DFT results

According to r2SCAN+rVV10, the reaction Si-O + H2 → Si-H + H-O of one molecule with one Si-O bond in amorphous SiO2 of low density (at one 1.61 Å bond picked as typical, with the attacked Si bonded to 4 O, and the leaving O to 2 Si at an angle of 125° to the bond) (remark: the glass is a bond-switching model) has a zero-point energy correction to the pre-reaction complex energy (relative to the free gas and the empty glass) of 0.09 eV and a ΔZPE of reaction (vs. free molecule + bare glass) of 0.24 eV.
At the r2SCAN+rVV10 level, the reaction Sn-O + H2O → Sn-OH + H-O of one molecule with one Sn-O bond in glassy ZnSnO3 (one reaction site selected for a low transition state, bond length 2.02 Å, 5 O on the attacked Sn, 1 Zn and 2 Sn on the leaving O, angles to that bond at O of 117° and 141°) (remark: a learned potential made the glass; other bonds change too; the energy may include a settling of the glass) shows a zero-point energy correction to the pre-reaction complex energy (relative to the free gas and the empty glass) of 0.11 eV and a ΔZPE of reaction (vs. free molecule + bare glass) of 0.12 eV.
According to r2SCAN+rVV10, the reaction Se-Se + HCl → Se-Cl + H-Se of one molecule with one Se-Se bond in glassy GeSe2 (at one 2.44 Å bond picked as typical, with the attacked Se bonded to 1 Ge and 1 Se, and the leaving Se to 1 Ge and 1 Se at an angle of 93° to the bond) (remark: a learned potential made the glass) has a zero-point energy correction to the pre-reaction complex energy (relative to the free gas and the empty glass) of 0.04 eV and a ΔZPE of reaction (vs. free molecule + bare glass) of 0.05 eV.
According to r2SCAN+rVV10, the reaction Si-O + H2 → Si-H + H-O of one molecule with one Si-O bond in amorphous Al2SiO5 (at one 1.57 Å bond picked for a low transition state, with the attacked Si bonded to 4 O, and the leaving O to 1 Si and 1 Al at an angle of 121° to the bond) (remark: a learned potential made the glass) has a zero-point energy correction to the pre-reaction complex energy (relative to the free gas and the empty glass) of 0.14 eV.
According to r2SCAN+rVV10, the reaction Si-O + CH3OH → Si-OCH3 + H-O of one molecule with one Si-O bond in amorphous SiOCN with 11 at.% H (Si40O40N18C10H14 model) (for cleavage of one 1.63 Å bond selected for a low transition-state energy, where the attacked Si has 4 O neighbors and the departing O has 2 Si neighbors, with an Si–O–Si angle of 156°) (remark: the glass is a bond-switching model) has a zero-point energy correction to the pre-reaction complex energy (relative to the free gas and the empty glass) of 0.05 eV, a zero-point energy correction to the transition-state energy relative to the free gas and the empty glass of -0.03 eV and a ΔZPE of reaction (vs. free molecule + bare glass) of 0.07 eV.
At the r2SCAN+rVV10 level, the reaction Si-N + H2 → Si-H + H-N of one molecule with one Si-N bond in hydrogenated amorphous silicon carbonitride (SiCN:H) with 21% H (modelled as Si46N32C26H28) (at one 1.87 Å bond picked for a low transition state, with the attacked Si bonded to 3 N and 1 C, and the leaving N to 3 Si at angles of 108° and 133° to the bond) (remark: the glass is a bond-switching model; this glass's gap and easiest reactions may be those of defects) shows a zero-point energy correction to the pre-reaction complex energy (relative to the free gas and the empty glass) of 0.20 eV, a zero-point energy correction to the transition-state energy relative to the free gas and the empty glass of 0.15 eV and a ΔZPE of reaction (vs. free molecule + bare glass) of 0.31 eV.
At the r2SCAN+rVV10 level, the reaction Hf-N + HCl → Hf-Cl + H-N of one molecule with one Hf-N bond in glassy Hf2Si2O5N2 (one site chosen for a low TS energy: bond length 2.12 Å, Hf under attack bound to 3 O and 2 N, departing N bound to 1 Si and 2 Hf at 99° and 135° from the bond) (remark: a learned potential made the glass) shows a zero-point energy correction to the pre-reaction complex energy (relative to the free gas and the empty glass) of 0.07 eV.
According to r2SCAN+rVV10, the reaction Si-N + CH3OH → Si-OCH3 + H-N of one molecule with one Si-N bond in amorphous SiBCN with 8 at.% H (Si28B24N54C8H10 model) (at a typical 1.78 Å bond making Si–N–Si angles of 111° and 122°, target Si bonded to 4 N, leaving N to 3 Si) (remark: the glass is a bond-switching model; this glass's gap and easiest reactions may be those of defects) has a zero-point energy correction to the pre-reaction complex energy (relative to the free gas and the empty glass) of 0.15 eV and a ΔZPE of reaction (vs. free molecule + bare glass) of 0.14 eV.
According to r2SCAN+rVV10, the reaction C=C + HCl → C(Cl)-CH of one molecule with one C=C bond in a-C:H with 36 at.% H (modeled as C96H54) (at one 1.34 Å bond picked for a low transition state, with the attacked C bonded to 3 C, and the double bond's other C to 1 H and 2 C at angles of 110° and 126° to the bond) (remark: the glass is a bond-switching model) has a zero-point energy correction to the pre-reaction complex energy (relative to the free gas and the empty glass) of 0.05 eV and a ΔZPE of reaction (vs. free molecule + bare glass) of 0.17 eV.